Formula & System & Method & Remark & Result \\
\hline
aniline adsorbed on Si(100)-(2×1), with one F on each dimer atom & adsorbed without dissociation, 0.85/nm² & r²SCAN+rVV10 & - & surface distortion energy 0.05 eV; E_def(adsorbate) 0.01 eV; adsorbate-surface interaction energy E_int at the adsorbed geometry -0.61 eV; nonlocal vdW term of the adsorption energy -0.26 eV \\
bare W(110) slab & N atom (in C4H12N2Sn; bonded to 2 C and Sn) of reacted Sn(NMe2)4 (split into C4H12N2Sn (on W) and 2 × C2H6N (on W)), θ = 0.88 nm⁻² & RPBE ΔSCF on r²SCAN+rVV10 geometries & its lab check passed, but had no case like this; other products may be lower; the hole is probably overscreened in this small cell; a charge-transfer final state, so the main line may lie higher & N 1s core-level binding energy (CLBE, Fermi-level reference, aligned to one measured peak) 397.92 eV \\
amorphous Si3N4 with 4.3 NH2 and 4.3 NH per nm² & reaction N-H* + SiH3Cl → N-SiH2Cl* + H2, 1.16 nm² cell, gas at 10 Pa & transition-state theory on optB88-vdW//r²SCAN+rVV10 & r2SCAN+rVV10 missed its lab check on sticking probabilities; its edge-sharing tetrahedra may be unusually reactive; one patch of a glass that a learned potential made; other bonds change too; the slab has a lower form; with estimated vibrations & log10 of the net rate per site in s⁻¹ at 150 °C, for this reaction in the absence of competing ones -8.1; log10 of the net rate per site in s⁻¹ at 250 °C, for this reaction in the absence of competing ones -6.5; log10 of the net rate per site in s⁻¹ at 350 °C, for this reaction in the absence of competing ones -5.4; log10 of the net rate per site in s⁻¹ at 450 °C, for this reaction in the absence of competing ones -4.6 \\
a Si dangling bond (backed by two Ge and one O) near the interface of HfO2/SiO2 on Si0.75Ge0.25(001) strained to Si & 0.4 Å into the Si0.75Ge0.25 from interface 4, the lower (001) face of Si0.75Ge0.25 against SiO2, total charge 0, reaction: Si• + NH3 → Si-NH2 + H & r2SCAN & one path at one site in one model; the bonds that change differ from those named; the end was held apart, and is no minimum; the released atom ends up bonded, not free; a doubtful saddle; no saddle lies above both ends; not checked against measurements & activation energy for the reverse reaction, Ea,r 0.00 eV \\
the reaction SiHCl2* → SiCl2* + H* on Si-terminated ZrSi2(021) (axes c < a < b) & - & optB88-vdW//rev-vdW-DF2 & the same calculation in rev-vdW-DF2 missed its lab check; the barrier may be too low, as DFT didn't follow the whole path & forward barrier Ea,fwd, referenced to the adsorbed reactant 0.53 eV \\
gas-phase dissociative electron attachment e⁻ + Si(vinyl)Cl2 → Si(vinyl)Cl + Cl⁻ & - & PBE0-D3(BJ)//ωB97X-D3(BJ) & not checked against measurements & Eth (thermochemical, 0 K) -0.12 eV \\
monoclinic HfO2 & W_{i} center, charge -1, spin 1/2, about C1 symmetry, nucleus: W with 5 O at 2.11 to 2.28 Å and 2 Hf at 2.55 to 2.58 Å, part of the defect and with the most spin & r²SCAN on HSE06 geometries & transition-metal guests' couplings missed their lab check; the orbital term is left out, and may be large; the isotropic part lacks core polarization; in a test radical the isotropic part was over 25% off the all-electron value & axial hyperfine parameter b for ¹⁸³W (with A∥ = a + 2b) -18.7 MHz \\
dissociation of adsorbed NH2NH into adsorbed NH2N and H on the Hf/N-terminated HfN(100) surface & - & optB88-vdW//rev-vdW-DF2 & the same calculation in rev-vdW-DF2 missed its lab check; the program warned about an electronic state & forward barrier Ea,fwd, referenced to the adsorbed reactant 1.80 eV \\
adsorbed CCHCC on Ru(10-15) & - & rev-vdW-DF2 & this method missed its lab check & energy of formation from CH4(g) and H2(g) 4.18 eV \\
hydrolytic cleavage of the silicon–oxygen bond of the SiO2 model compound Si(OH)2F-OSiH3 by H3O⁺ in aqueous acid & 1 M etchant, 4 more waters treated explicitly, associative channel & ωB97M-V/C-PCM//B3LYP-D4 & this method missed its lab check; in ωB97M-V/SMD it lies below a neighboring minimum, so is no barrier from that side; probably too high, as the hydronium must stay beside the bond & free energy of the hydrogen-transfer transition state TS2 with respect to the isolated reactants at 25 °C 69.3 kJ mol⁻¹ \\
LaScO3 with the perovskite structure & (001)-oriented film under -2% biaxial strain, space group P21/m, pseudocubic setting with a ≤ b & LDA & the same calculation in PBEsol on the r2SCAN+rVV10 structure missed its lab check & electronic dielectric constant along a 5.17; high-frequency relative permittivity ε∞ in the b direction 5.03; high-frequency dielectric constant along c 5.18 \\
tetragonal (P42/nmc) phase of Hf0.5Zr0.5O2 doped with Co on 9.38% of cation sites, with 4.69% of the O sites vacant for charge compensation & σ = 0, single SQS configuration, Zr15Hf14Co3O61 & r2SCAN & the same calculation in r2SCAN+rVV10 missed its lab check; the tetragonal cell is distorted, and is tetragonal only on average & direction-averaged clamped-strain static permittivity 30.8; lowest principal static dielectric constant at constant strain 22.8; ε2^S (static, ε1^S ≤ ε2^S ≤ ε3^S, principal values) 29.9; highest principal component of the static clamped-strain permittivity 39.7 \\
amorphous hydrogenated silicon carbide (a-SiC:H) containing 42 at.% hydrogen (Si40C44H60 model) & one Kr atom, at the minimum-energy site of one simulation cell, centre 2.23 Å from the closest atom of the guest-free glass, closest contact Kr···H = 2.48 Å & PBE0-D3(BJ) on r²SCAN+rVV10 geometries & not checked against measurements; the glass is a bond-switching model & dissolution energy (referenced to the free gas, negative if favorable) 0.14 eV \\
loss of one O atom from adsorbed MoO2Br2 to the Mo(110) surface, leaving MoOBr2* and O*, at a bromine precoverage of 5.3 atoms per nm² & lateral cell area: 1.12 nm² & optB88-vdW//rev-vdW-DF2 & the same calculation in rev-vdW-DF2 missed its lab check on clean surfaces' barriers; the layer rearranges into a higher form than its reference, and a lower one may exist; the saddle has no imaginary mode on a rigid slab & forward barrier Ea,fwd, referenced to the adsorbed reactant 0.10 eV \\
bare NiSi(010), in the setting Pnma, whose b is the shortest axis & Mo atom (in Cl3MoO; bonded to O and 3 Cl, and to Si of the surface) of reacted MoOCl4 (split into Cl3MoO (on Ni and Si) and Cl (on Si)), coverage 0.89 per nm² & RPBE ΔSCF on r²SCAN+rVV10 geometries & not checked against measurements; the thin slab distorts; the surface is metastable, as it has a lower form; other products may be lower; less sure for a transition metal in a compound & shift in molybdenum 3d5/2 binding energy, after addition of the substrate's work function before adsorption, from that of molybdenum bonded to O and 4 Cl in MoOCl4 vapour -6.54 eV \\
am-SiO2 with a surface OH concentration of 4.1 per nm² & C atom (in C3H9OSi; bonded to 3 H and O) of the adsorbed product of the step O-H* + SiMe3(OMe) → O-SiMe2(OMe)* + CH4, θ = 0.69 nm⁻² & r²SCAN on r²SCAN+rVV10 geometries & one small patch, and a learned potential made the glass; the surface is metastable, as it has a lower form; the product may have lower forms & atoms-in-molecules (AIM) charge on C in the ground state 0.55 e; final-state partial charge on C from Bader analysis, including the charge of the core hole -0.58 e; screening electrons gained by the adsorbate with the core hole (Bader count, which overstates charge transfer) 0.07 \\